Calculations on gaseous Ir(MeCp)(chd) (name: (1,3-cyclohexadiene)(methylcyclopentadienyl)iridium) with ωB97M-V//ωB97X-D3(BJ) (remark: the ion is at best metastable) yield a Ir 5d share of the extra electron's orbital in the rearranged anion of 52 %, a C 2p share of the extra electron's orbital in the rearranged anion of 34 %, a Ir 6s share of the extra electron's orbital in the rearranged anion of 6 % and a root-mean-square radius of the extra electron's orbital in the rearranged anion of 2.0 Å.